1. an O vacancy near the interface of Hf0.5Zr0.5O2/SiO2 on Si(001), 1.7 Å into the amorphous SiO2 from interface 3, the second interface of SiO2 with Hf0.5Zr0.5O2, at a site bonded to 2 Si: HISS (remark: one site in one model; shallow levels aren't counted) stable charge with the Fermi level at the VBM of Si 2 e, stable charge with the Fermi level at the CBM of Si 0.00 e
2. interstitial H near the interface of SiO2 on Si(001) under 1.5% biaxial compression, within amorphous SiO₂, 5.7 Å off interface 1, attached to 1 O in charge state q = +1, to 1 Si in charge state q = -1: HISS (remark: one site in one model; shallow levels aren't counted) stable charge with the Fermi level at the VBM of Si 1 e, stable charge with the Fermi level at the CBM of Si -1 e